DFT results

PBEsol predicts that Si: the Si(001) surface with 1 B, 1 Cl and 2 H added, structure cf9cce has an energy from the start of -3.71 eV.